PBEsol run on β-Si3N4(0001) with 6.0 NH2 and 6.0 NH per nm², band of the scissor of NH2 bonded to Si (9 modes per cell), 1.5 nm² cell (remark: not checked against measurements) finished: out-of-plane IR intensity per cell = 280 km/mol